DFT results

Formula; Space group; Theory; Energy above hull [meV/atom]; Cohesive energy [eV/atom]; Density [g/cm³]
C8H12N2O5; P-1, No. 2; r2SCAN+rVV10; 188; 4.67; 1.55